DFT results

compound	method	remark	thermochemical threshold Eth(0 K) [eV]
gas-phase electron-impact dissociative ionization e + CrO₂Br₂ → CrO₂Br⁺ + Br + 2e	ωB97M-V//ωB97X-D3(BJ)	not checked against measurements; a ground state's spin is unsure	12.70